First-principles data

Ti(CH3)2Cp2 adsorbed on Si-terminated C54-TiSi2(111) precovered with 7.7 CH3 per nm², slab cell with a surface area of 1.82 nm² | rev-vdW-DF2 (remark: the surface itself rearranges) | longest Ti-C bond length within the adsorbate 2.44 Å | longest C-C bond length within the adsorbate 1.42 Å